Calculated properties

compound, method, remark, Ge–V pair migration energy (Ru sites) [eV]
Ge diffusion in bulk hcp Ru, r²SCAN, this method missed its lab check, 2.06